Crystal	Symmetry	System	Theory	Remark	Substitution energy [eV]
SnCd<sub>2</sub>S<sub>2</sub>Se	No. 107	Ga<sub>Sn</sub>, 1/5 substitution	r2SCAN	doubtful: this method may have relaxed the cell to another structure than the given one	-0.35
Ga<sub>2</sub>CS	No. 160	Se<sub>S</sub>, 1/7 substitution	PBE+D3(BJ)	-	0.59